DFT results

- Ruddlesden–Popper Sr3V2O7 [I4/mmm, No. 139]: r2SCAN shear modulus 87 GPa, Young's modulus (Y) 221 GPa
- Ga4Bi3As [P-43m, No. 215]: r²SCAN+rVV10 shear modulus 28 GPa, Young's modulus (Y) 70.4 GPa
- TiNiCu [I4mm]: r2SCAN shear modulus 67 GPa, Young's modulus (Y) 178 GPa
- thortveitite-type Mn2P2O7: r²SCAN+U shear modulus 53 GPa, Young's modulus (Y) 139 GPa
- RuIrO4 [Cmmm, No. 65]: r2SCAN shear modulus 108 GPa, Young's modulus (Y) 288 GPa
- baghdadite (Ca3ZrSi2O9): r2SCAN shear modulus 58 GPa, Young's modulus (Y) 148 GPa
- Mn23B6 [Fm-3m, No. 225]: r2SCAN shear modulus 99 GPa, Young's modulus (Y) 225 GPa
- Ti3TlC [Pm-3m, No. 221]: r2SCAN shear modulus 81 GPa, Young's modulus (Y) 208 GPa
- clinohedrite (CaZnSiO4·H2O): r²SCAN+rVV10 shear modulus 47 GPa, Young's modulus (Y) 121 GPa
- In2V2O7 [C2/m, No. 12]: r²SCAN+U shear modulus 47 GPa, Young's modulus (Y) 126 GPa
- ordered MgTe0.2Se0.8 [I-4m2, No. 119]: r²SCAN+rVV10 shear modulus 16 GPa, Young's modulus (Y) 43 GPa
- o-MgB12C2: r2SCAN shear modulus 227 GPa, Young's modulus (Y) 514 GPa
- ZnMoO4 [P2/c, No. 13]: r2SCAN shear modulus 38 GPa, Young's modulus (Y) 104 GPa
- YAlTeO6 [P-31c, No. 163]: r²SCAN+rVV10 shear modulus 87 GPa, Young's modulus (Y) 223 GPa
- KCu2S3 [Cmcm, No. 63]: r²SCAN+rVV10 shear modulus 14 GPa, Young's modulus (Y) 37 GPa
- MnFe2O4 [Imma]: r²SCAN+U shear modulus 71 GPa, Young's modulus (Y) 190 GPa
- Bi4SnTe7 [P-3m1]: r²SCAN+rVV10 shear modulus 20 GPa, Young's modulus (Y) 49 GPa
- Gd2ZrO5 [Cmcm, No. 63]: r2SCAN shear modulus 44 GPa, Young's modulus (Y) 120 GPa
- Ba(BrO3)2 [C2/c, No. 15]: r²SCAN+rVV10 shear modulus 19 GPa, Young's modulus (Y) 45 GPa
- ordered Na0.5Li0.5BNH5 [P-1, No. 2]: r2SCAN shear modulus 6 GPa, Young's modulus (Y) 16 GPa
- Mg2Al2SiO5(OH)4 [P21, No. 4]: r²SCAN+rVV10 shear modulus 42 GPa, Young's modulus (Y) 107 GPa
- Ti3Mn2In [P4/mmm, No. 123]: r2SCAN shear modulus 74 GPa, Young's modulus (Y) 191 GPa
- Nb3Al3C [Fd-3m, No. 227]: r2SCAN shear modulus 120 GPa, Young's modulus (Y) 297 GPa
- AgCd2AlS4 [I-42m, No. 121]: r²SCAN+rVV10 shear modulus 18 GPa, Young's modulus (Y) 49 GPa
- Sr4PbO6 [R-3c]: r2SCAN shear modulus 44 GPa, Young's modulus (Y) 114 GPa
- V4Mn3Os [Pmmm]: r2SCAN shear modulus 96 GPa, Young's modulus (Y) 227 GPa
- Ca4Ti4O11 [P1, No. 1]: r2SCAN shear modulus 86 GPa, Young's modulus (Y) 219 GPa
- triclinic hilgardite (Ca2B5O9Cl·H2O) [P1, No. 1]: r2SCAN shear modulus 52 GPa, Young's modulus (Y) 130 GPa
- BaN2 [C2/c, No. 15], NSP calculation: r2SCAN shear modulus 27.7 GPa, Young's modulus (Y) 71.3 GPa
- chalcopyrite CuBSe2: PBEsol shear modulus 53 GPa, Young's modulus (Y) 136 GPa
- AgCrO4 [P-1, No. 2]: r²SCAN+U shear modulus 18 GPa, Young's modulus (Y) 45 GPa
- Mg3MnO4 [I4/mmm]: r²SCAN+U shear modulus 111 GPa, Young's modulus (Y) 271 GPa